First-principles data

With DFT-r2SCAN, we obtain for Hf2Al3C4 (P63/mmc) a bulk modulus B of 207 GPa.
Calculations on Ti3C2 (Fddd) with DFT-r2SCAN yield a bulk modulus B of 183 GPa.
Calculations on Ni2Se3O8 (C2/c) with r²SCAN+U yield a bulk modulus B of 49 GPa.
With DFT-r2SCAN, we obtain for Sr8PtIn2 (C2/m) a bulk modulus B of 21 GPa.
Calculations on CuAlP2S6 (R3) with r²SCAN+rVV10 yield a bulk modulus B of 37 GPa.
With r²SCAN+rVV10, we obtain for Ba3Zn2As2P2 (C2/m) a bulk modulus B of 49 GPa.
With DFT-r2SCAN, we obtain for Y10Sn4C3 (I4/mmm) a bulk modulus B of 79 GPa.
With DFT-r2SCAN, we obtain for Mn2Ge (I4/mmm) a bulk modulus B of 85 GPa.
With DFT-r2SCAN, we obtain for ZrPdSi (Pnma) a bulk modulus B of 172 GPa.
Calculations on Zr5P2S4 (R-3m) with r²SCAN+rVV10 yield a bulk modulus B of 75 GPa.
Calculations on beta-TeI (C2/m) with r²SCAN+rVV10 yield a bulk modulus B of 15 GPa.
Calculations on CaYIr6B4 (Pmmm) with DFT-r2SCAN yield a bulk modulus B of 252 GPa.
With DFT-r2SCAN, we obtain for YMg2Au2Zn2 (R-3m) a bulk modulus B of 79 GPa.
With DFT-r2SCAN, we obtain for Hf2Rh3In2 (R-3m) a bulk modulus B of 148 GPa.
Calculations on Rb2Cu2TiS4 (P42/mcm) with DFT-r2SCAN yield a bulk modulus B of 37 GPa.
Calculations on CaGa2Cl8 (C2/m) with r²SCAN+rVV10 yield a bulk modulus B of 11 GPa.
Calculations on C6H6MnO6S (Pnma) with r²SCAN+rVV10 yield a bulk modulus B of 29 GPa.
With r²SCAN+rVV10, we obtain for Y4AsPTe2 (P2/m) a bulk modulus B of 77 GPa.
Calculations on C2H5LiS (P21/c) with r²SCAN+rVV10 yield a bulk modulus B of 11 GPa.
Calculations on CaNiP2O7 (P-1) with r²SCAN+U yield a bulk modulus B of 90 GPa.
With DFT-r2SCAN, we obtain for LuMn6Sn6 (P6/mmm) a bulk modulus B of 65 GPa.
Calculations on Th6Mg23 (Fm-3m) with DFT-r2SCAN yield a bulk modulus B of 46 GPa.
With DFT-r2SCAN, we obtain for ZnSiTeO6 (P-31c) a bulk modulus B of 165 GPa.
With DFT-r2SCAN, we obtain for Zn2P2S7 (C2) a bulk modulus B of 31 GPa.